TiN(001)/m-HfO2(010)/TiN(001) stack with 3.7 extra O atoms per nm², Ti atom (bonded to 2 N at 1.86 Å and 2 O at 1.87 Å; 1.8 Å from the defect's centre; 0.9 Å outside the electrode's outer plane) at a Ti vacancy (in the electrode's outer plane) in a stack | LAK ΔSCF on r2SCAN geometries (remark: atoms' shifts narrowly missed their lab check; one small model of the interface; includes a wider rearrangement of the stack; atoms move off their sites) | Ti 2p3/2 core-electron binding energy (CEBE) from the Fermi level, with one-line calibration to experiment: 455.93 eV | shift in the titanium 2p binding energy from its average in the interior of the electrode in the structure without the defect: 1.10 eV
TiN(100) (clean surface), surface Ti atom (bonded to H and 5 N; 0.1 Å above the adsorbate-free surface's top heavy atom; one of 2 alike) beside the adsorbed product of the step B2H6 → H* + B2H5* (B2H6 dissociates at its B-H bond), adsorbed at an areal density of 0.86/nm² | r2SCAN ΔSCF on r2SCAN+rVV10 geometries (remark: its lab check passed, but had no case like this; its calibration, in a metal, may not carry over; the product may have lower forms) | Ti 2p3/2 core-level binding energy (CLBE, Fermi-level reference, aligned to one measured peak): 455.01 eV
adsorbate-free Au(111), Ti atom (in Cl3Ti; bonded to 3 Cl, and to 3 Au of the surface) of the adsorbed product of the step TiCl4 → TiCl3* + Cl*, adsorbed at an areal density of 0.86/nm² | PBEsol ΔSCF on r2SCAN+rVV10 geometries (remark: its lab check passed, but had no case like this; the real surface's full reconstruction is left out; its calibration, in a metal, may not carry over; the product may have lower forms; less sure for a transition metal in a compound) | Ti 2p3/2 core-level binding energy (CLBE, Fermi-level reference, aligned to one measured peak): 455.49 eV
amorphous Ta2O5 with 4.7 OH groups/nm², Ti atom (in C4H13N2OTi; bonded to O and 2 N, and to 2 O of the surface) of the adsorbed product of the step O-Ti(NMe2)3* + H2O → O-Ti(NMe2)2(OH)* + HNMe2 (earlier: Ti(NMe2)4 binds at O-H and loses NMe2 as HNMe2), adsorbed at an areal density of 0.79/nm² | r2SCAN ΔSCF on r2SCAN+rVV10 geometries (remark: its lab check passed, but had no case like this; one small patch, and a learned potential made the glass; the surface is metastable, as it has a lower form; its calibration, in a metal, may not carry over; the product may have lower forms; less sure for a transition metal in a compound) | binding energy Eb of the titanium 2p3/2 level with respect to the vacuum level of the surface without adsorbates (calibrated to one measured line): 461.58 eV
bare, unpassivated (001) surface of the C54 polymorph of TiSi2, surface Ti atom (bonded to 10 Si, and to C of the adsorbate; 2.1 Å below the adsorbate-free surface's top heavy atom) beside reacted CF (split into C (on Si and Ti) and F (on Ti)), adsorbed at an areal density of 0.64/nm² | r2SCAN ΔSCF on r2SCAN+rVV10 geometries (remark: its lab check passed, but had no case like this; the thin slab distorts; the surface is metastable, as it has a lower form; its calibration, in a metal, may not carry over; other products may be lower) | Ti 2p3/2 core-level binding energy (CLBE, Fermi-level reference, aligned to one measured peak): 453.70 eV
OH-terminated anatase TiO2(001) (4.7 terminal OH nm⁻²), surface Ti atom (bonded to 5 O, and to N of the adsorbate; 1.5 Å below the adsorbate-free surface's top heavy atom) beside intact adsorbed trimethyl(pyrrolidino)silane, adsorbed at an areal density of 0.78/nm² | r2SCAN ΔSCF on r2SCAN+rVV10 geometries (remark: its lab check passed, but had no case like this; the real surface's full reconstruction is left out; its calibration, in a metal, may not carry over; at best metastable, as a reacted form is lower; less sure for a transition metal in a compound) | binding energy Eb of the titanium 2p3/2 level with respect to the vacuum level of the surface without adsorbates (calibrated to one measured line): 463.31 eV
amorphous ZrO2 between TiN(001) electrodes with 5.2 more O per nm², Ti atom (bonded to 3 O at 1.90 to 2.24 Å and 4 N at 2.01 to 2.64 Å; bonded to the added O; 0.5 Å outside the electrode's outer plane) at O on N's site (in the electrode's outer plane) in a stack | LAK ΔSCF on r2SCAN geometries (remark: atoms' shifts narrowly missed their lab check; one small model of the interface) | Ti 2p3/2 core-electron binding energy (CEBE) from the Fermi level, with one-line calibration to experiment: 456.25 eV | shift in the titanium 2p binding energy from its average in the interior of the electrode in the structure without the defect: 1.29 eV